PBE gives MnCdCu4Si2Se8 (Pm) (remark: doubtful: it includes the strain energy of another functional's geometry) a formation energy from the elements of -0.34 eV atom⁻¹.